Au₂Al (Pnma) | r²SCAN | Re εr at 633 nm wavelength -19 | ε″(633 nm) 26
NiCu6Zn12 (R-3) | r²SCAN | Re εr at 633 nm wavelength -16 | ε″(633 nm) 33
YCoSi₂ (Cmcm) | r²SCAN | Re εr at 633 nm wavelength 1.8 | ε″(633 nm) 11
Ba₈PdAu₂N (Cmmm) | r²SCAN | Re εr at 633 nm wavelength -2.9 | ε″(633 nm) 7.5